Computed values

Formula  Symmetry  Theory  V/N [Å³ per atom]
CsKNa2Te2  P-3m1  DFT-PBEsol  36.4
La-Ag-Zn compound La2AgZn  Pm, No. 6  DFT-HSE06  28.3